We ran r2SCAN0 on ScCu2GaO4 [P-3m1] and found that its computed widest gap near the Fermi level is 3.596 eV and its computed gap between filled and empty levels is 3.596 eV.
We ran HSE03 on B1 ScN(001) (20.3 Å film) and found that its ionization potential is 4.03 eV.
We ran DFT (PBEsol) on Co₂Cu(112̄0) [P3̄m1] (3.7 Å film) and found that its surface energy is 2.54 J/m².
When HfSnSi₂O₈ [I4̄] is calculated with MACE-MPA-0 (machine-learned potential), the energy of formation is -2.73 eV per atom.
We ran MACE-MPA-0+D3(BJ) (machine-learned potential) on a two-dimensional (2D) nanosheet of ordered MoSe₀.₅S₁.₅ [Cm] (1 layer) and found that its cleavage energy is 0.56 J/m².
When F_O (site 5 of 5) in Al₂GeSiO₇ [Cm] (7.14% F) is calculated with DFT (PBEsol), the net spin moment of the cell is 1 μB.
We ran MACE-MPA-0 (machine-learned potential) on ordered Ba₀.₅Sr₀.₅Hf₀.₅Ti₀.₅O₃ [F4̄3m] and found that its volume is 13.6 Å³ per atom.
We ran r2SCAN meta-GGA on Siᵢ⁰ in ordered Ge₀.₀₆₂₅Si₀.₉₃₇₅ [P3m1] (48-atom cell, Ge-rich) (remark: doubtful: it includes the strain energy of another functional's geometry) and found that its defect formation energy is 4.22 eV.
We ran DFT (PBEsol) on RuCoNi(112̄0) [P3m1] (6.5 Å film) and found that its density of states within about 0.2 eV of the Fermi level is 1.537 states/eV per atom, its spin polarisation near the Fermi level is -20.75 % and its largest spin moment on one atom is 1.807 μB.
When LiCuO₂(100) [C2/m] (10.0 Å film) is calculated with HSEsol (remark: doubtful: the step to a band edge, which was taken from another method's bands, may not hold here), the electron affinity is 5.52 eV.
We ran DFT (PBE) on SnCd₂Se₂Te(112̄0) [P3m1] (6.3 Å film) (remark: doubtful: it includes the strain energy of another functional's geometry) and found that its surface energy is 0.41 J/m².
We ran PET-OMat-S (machine-learned potential) on In3PSb2 [Imm2] and found that its volume is 32.9 Å³ per atom.